First-principles data

With r²SCAN, we obtain for cubic SrH₂ (Fm-3m) a net spin moment of 0.00 Bohr magnetons per atom.
With HSE, we obtain for orthorhombic Rh₂KPS (Pnma) a theoretical energy band gap of 0.00 eV.